First-principles data

| Crystal | Space group | System | Theory | Result |
|---|---|---|---|---|
| In₄P₃Cl₃ | #2 | -1% biaxial strain in the (001) plane | PBE+D3(BJ) | mean density of states in a window of roughly ±0.2 eV centred on EF 0.340 states/eV per atom; energy difference ΔE with respect to the unstrained lattice 1.119 meV per atom; average in-plane stress (tensile positive) -0.720 GPa |
| VZr₄C₅ | #166 | - | DFT (PBEsol) | mean density of states in a window of roughly ±0.2 eV centred on EF 0.309 states/eV per atom |